{"compound": "Sc5BSe4", "space_group": "I4/m", "method": "r2SCAN", "density [g cm⁻³]": 4.70, "energy relative to competing phases [meV atom⁻¹]": 26, "E_coh per atom [eV atom⁻¹]": 5.27, "electronic DOS g(EF) [per eV per atom]": 0.38}
{"compound": "Lu2Sn2O7", "space_group": "Fd-3m", "method": "r2SCAN", "density [g cm⁻³]": 8.50, "energy relative to competing phases [meV atom⁻¹]": -18, "E_coh per atom [eV atom⁻¹]": 5.98}
{"compound": "ilmenite-type ZnTiO3", "space_group": "R-3", "method": "r2SCAN", "density [g cm⁻³]": 5.19, "energy relative to competing phases [meV atom⁻¹]": 8, "E_coh per atom [eV atom⁻¹]": 5.57, "expt.": "density 5.12 g/cm³ (298 K)"}
{"compound": "Lu12MnTa3O28", "space_group": "C2", "method": "r2SCAN", "density [g cm⁻³]": 9.49, "energy relative to competing phases [meV atom⁻¹]": 26, "E_coh per atom [eV atom⁻¹]": 7.14}
{"compound": "NaAgTe", "space_group": "Pnma", "method": "r2SCAN+rVV10", "density [g cm⁻³]": 5.80, "energy relative to competing phases [meV atom⁻¹]": -31, "E_coh per atom [eV atom⁻¹]": 2.90}
{"compound": "Ca2Ni12Si7", "space_group": "P-6", "method": "r2SCAN", "density [g cm⁻³]": 6.16, "energy relative to competing phases [meV atom⁻¹]": 24, "E_coh per atom [eV atom⁻¹]": 4.97, "electronic DOS g(EF) [per eV per atom]": 0.56}
{"compound": "Sr2Cd3", "space_group": "Cmcm", "method": "r2SCAN", "density [g cm⁻³]": 5.29, "energy relative to competing phases [meV atom⁻¹]": 25, "E_coh per atom [eV atom⁻¹]": 1.70, "electronic DOS g(EF) [per eV per atom]": 0.75}
{"compound": "Ca3Hg", "space_group": "Pnma", "method": "r2SCAN+rVV10", "density [g cm⁻³]": 3.86, "energy relative to competing phases [meV atom⁻¹]": -7, "E_coh per atom [eV atom⁻¹]": 2.19, "electronic DOS g(EF) [per eV per atom]": 0.48}